DFT results

transition-state theory on r2SCAN+rVV10 (no better than guessing on published processes) run on clean (110) surface of molybdenum in comparison with amorphous HfO2 bearing 6.7 OH per square nanometer, initial uptake of MoCl5 after the inhibitor butanal (100 Pa; a full layer wherever it stays), precursor pressure of 10 Pa (remark: this method missed its lab check on sticking probabilities; first steps on ideal surfaces, not a film's selectivity; one patch of a glass that a learned potential made; the limits are for a further step that takes 1 s or no time; this approach missed its lab check on selectivity; uptake on HfO2 is rough; uptake on Mo(110) is rough) finished: minimum log10 ratio of the uptake rate on Mo(110) to that on HfO2 at 400 °C = -2.6, minimum log10 ratio of the uptake rate on Mo(110) to that on HfO2 at 550 °C = -5.4, upper limit of log10 of the uptake rate on Mo(110) over that on HfO2 at 400 °C = -1.5, upper limit of log10 of the uptake rate on Mo(110) over that on HfO2 at 550 °C = -2.0